Simulation summary

According to r2SCAN+rVV10, ScTeCl in Cccm has a mass density of 3.84 g/cc, a formation energy ΔEcp relative to the most competing phases of 46 meV atom⁻¹ and a crystal binding energy relative to isolated atoms of 4.55 eV/atom.
According to PBEsol, LiSr2Rh in Fm-3m has a mass density of 4.63 g/cc and an electronic DOS g(EF) of 0.18 per eV per atom.
According to HSE06, CaAg2O4 in I41/a has an enthalpy of formation of -0.82 eV/atom.
According to anisotropic Eliashberg theory in r2SCAN, Sr2Ir5B4 in Fmmm has an anisotropic Eliashberg Tc (r2SCAN) of 8.2 K.
At the r²SCAN level, KVB2O6 in Cm shows an enthalpy of formation of -2.52 eV/atom.
According to r2SCAN+D4, NbTe4Br in C2/c has a mass density of 6.07 g/cc and a formation energy ΔEcp relative to the most competing phases of 19 meV atom⁻¹.
At the r2SCAN+rVV10 level, In2ZrOF4 in Pnma shows a mass density of 4.89 g/cc, a formation energy ΔEcp relative to the most competing phases of 109 meV atom⁻¹ and a crystal binding energy relative to isolated atoms of 5.06 eV/atom.
According to r2SCAN+D4, AuTeBr7 in Cm has an enthalpy of formation of -0.25 eV/atom.